Computed values

DFT-PBEsol run on SrHOF [P6₃mc, No. 186] finished: volume = 13 Å^3/atom
DFT-PBEsol run on Co3PdNi4 [C2/m], at 10 GPa finished: density of states within about 0.2 eV of the Fermi energy = 1.082 states/eV per atom, near-E_F spin polarization = -70.76 %, maximum spin magnetic moment on a single atom = 1.684 μ_B
DFT-HSE06 run on GaAlSc₅N₇ [R3m, No. 160], -1% biaxial strain parallel to (0001) finished: computed E_g (direct) = 2.067 eV
r²SCAN+rVV10 run on VHf₂S₂Se₄ [P3m1, No. 156] finished: net spin moment = 0.1 μB/atom
SOGGA run on ordered In₀.₈Al₀.₂P₀.₄Sb₀.₆ [Imm2, No. 44] (remark: doubtful: the gap is so narrow that the bands may be crossed or inverted) finished: computed E_g (direct) = 0.047 eV
DFT-PBEsol run on Ga₂CuIr₂FeTi₂ [P4̄m2, No. 115], -1% biaxial strain parallel to (001) finished: volume = 13 Å^3/atom
WC run on C40 MoSi₂, +0.8% biaxial strain parallel to (101̄0) (remark: doubtful: the gap is so narrow that the bands may be crossed or inverted) finished: computed E_g (direct) = 0.540 eV
DFT-PBEsol run on Sc5CuSe6S2 [R3m] finished: electron band mass = 0.62 mₑ